At the optB88-vdW//rev-vdW-DF2 level, CH<sub>3</sub>C(CH<sub>2</sub>)O* → CH<sub>3</sub>C(CH)O* + H* on N/Ti-terminated TiN(100) (remark: not checked against measurements) shows a reaction energy with each species adsorbed separately of 0.98 eV.
At the r2SCAN+rVV10 level, the reaction HfCl4 → HfCl3* + Cl* at a full inhibitor layer of CF3COOH (bound by CF3COOH → C2O2F3* + ½ H2; 6.1 per nm²), less one molecule per cell, on clean (111) surface of copper (1.48 nm² periodic slab model) (remark: not checked against measurements; the inhibitors move aside, over an unknown barrier) shows a ΔE, separated reactants → adsorbed products of -1.55 eV.
According to RPBE//rev-vdW-DF2, the reaction HfCl* → Hf* + Cl* on Si-terminated HfSi(210) (axes b < c < a) (remark: this method puts whole depositions too far uphill) has a reaction energy with each species adsorbed separately of 0.93 eV.
According to optB88-vdW//r2SCAN+rVV10, the reaction [I]* + HfCp(NMe2)3 → NMe2* + [I]Hf(C5H5)(NMe2)2 (HfCp(NMe2)3 = (cyclopentadienyl)tris(dimethylamido)hafnium) at a full inhibitor layer of iodoethane (bound by EtI → C2H5* + I*; 1.7 per nm²) on a-HfO<sub>2</sub> (6.7 OH/nm²) (1.19 nm² periodic slab model) (remark: not checked against measurements; one patch of a glass that a learned potential made; other bonds change too) has a ΔE, separated reactants → separated products of -0.89 eV.
According to r2SCAN+rVV10, the reaction [C5H7O2]* + Mo(NtBu)2(NMe2)2 → NMe2* + [C5H7O2]Mo(NtBu)2(NMe2)* (Mo(NtBu)2(NMe2)2 = bis(tert-butylimido)bis(dimethylamido)molybdenum) at a full inhibitor layer of acetylacetone (enol) (bound by Hacac → C5H7O2* + ½ H2; 2.7 per nm²), less one molecule per cell, on bare W(110) (1.48 nm² cell) (remark: not checked against measurements) has a ΔE, separated reactants → adsorbed products of -0.66 eV.
According to r2SCAN+rVV10//rev-vdW-DF2, CH<sub>2</sub>CHC(O)CHCHCHC* + O* -> CH<sub>2</sub>CHC(O)CHCCHC* + OH* on Ni (111) (remark: not checked against measurements; close to its periodic image, so may depend on the cell's size) has a reaction energy with each species adsorbed separately of 0.24 eV.
At the optB88-vdW//rev-vdW-DF2 level, the reaction Rh(CH2CHCH2)3* + H* → Rh(CH2CHCH2)2* + CH3CHCH2* on Rh(111) (remark: this method puts whole depositions too far uphill) shows a reaction energy with each species adsorbed separately of -2.16 eV.
At the r2SCAN+rVV10//rev-vdW-DF2 level, the reaction ScCpCl* → Sc(Cp)* + Cl* on Al/Sc-terminated Al3Sc(111) (remark: this method puts whole depositions too far uphill) shows a reaction energy with each species adsorbed separately of 0.74 eV.